DFT results

orthorhombic C2 Mo2 N3 Nb3 in Amm2
functional: PBE
average volume per atom: 10.8 Å³ per atom

CuAu-I ordered In0.5Ga0.5As
functional: LDA
average volume per atom: 24.7 Å³ per atom